Q: What does HSE06 on r²SCAN geometries give for an O atom (bonded to 3 In and 1 Zn; 3.98 Å from the defect) at interstitial H (charge +1; as a hydroxyl; nearest metals Zn at 2.4 Å, Zn at 2.6 Å, Zn at 2.8 Å, Ga at 2.9 Å and In at 3.0 Å) in amorphous In-Ga-Zn-O (In:Ga:Zn = 1:1:2) (remark: such values missed their lab check; a learned potential made the glass; includes a lasting rearrangement of the glass)?
A: The quadrupole coupling C_Q of ¹⁷O is 1.84 MHz.

Q: What does r²SCAN give for an O atom (bonded to 3 In; 3.49 Å from the defect) at interstitial H (charge -1; as a hydroxyl; nearest metals In at 2.7 Å, In at 2.8 Å, In at 2.9 Å, In at 3.2 Å and In at 3.7 Å) in amorphous In2O3 (remark: such values missed their lab check; a learned potential made the glass; metals trap two of the electrons, and in HSE06 such forms are almost never as stable as charge +1)?
A: The quadrupole coupling C_Q of ¹⁷O is 4.89 MHz and the field-gradient asymmetry η is 0.45.